Calculated properties

| Compound | Symmetry | Case | Method | Result | measured |
|---|---|---|---|---|---|
| wurtzite AlSb | - | - | PBE0 | calculated minimum vertical band gap 2.253 eV | AlSb (phase not stated): smallest direct gap 2.3 eV (298 K, at zone centre) |
| Li2CuSb | F-43m | +1% biaxial strain in the (001) plane | revPBE | volume 16.6 Å3/atom | - |
| SnGeO₂ | No. 129 | +2% uniaxial strain along [110] | optB88-vdW | volume 17.4 Å3/atom | - |
| La₂Rh₂Li | No. 127 | - | PBEsol | elastic stiffness constant C33 112.0 GPa; elastic stiffness constant C44 15.18 GPa; VRH Poisson's ratio 0.395; speed of sound (longitudinal, polycrystalline) 3.468 km/s; polycrystalline transverse sound velocity 1.445 km/s; Debye characteristic temperature from elastic data 173.4 K | - |
| Sc₂ZnSnO₆ | No. 187 | - | RPBE | CBM effective mass 0.53 m0 | - |
| Si₅C₃Ge₂ | No. 119 | -1.5% biaxial strain in the (001) plane | r²SCAN | unit-cell edge length a 3.310 Å; c-axis length 24.98 Å; density 3.905 g cm⁻³; nearest-neighbor distance averaged over all atoms 2.014 Å; shortest Ge–X distance (X in the first shell) 2.292 Å; longest Ge–neighbour distance in the first coordination sphere 2.297 Å | - |
| AgPd6AuSn4 | C2/m | - | PET-OMAD-S (machine-learned potential) | lowest q = 0 optical phonon frequency ν_opt (minus sign if imaginary) 29.42 1/cm | - |
| BaPbHf₂O₆ | No. 123 | - | r²SCAN | density 9.232 g cm⁻³; nearest-neighbor distance averaged over all atoms 2.244 Å; unit-cell edge length a 4.156 Å; c-axis length 8.306 Å; avg. NN distance at the Hf site (6 neighbors) 2.077 Å | - |